We ran r²SCAN+rVV10 on Ba₃SiS₅ in I4/mcm, #140 and found that its bulk over shear modulus is 1.69, its longitudinal sound speed is 4.44 km/s, its transverse sound speed is 2.56 km/s, its mean sound speed is 2.84 km/s, its Debye temperature is 283 K and its minimum lattice thermal conductivity is 0.60 W/(m K).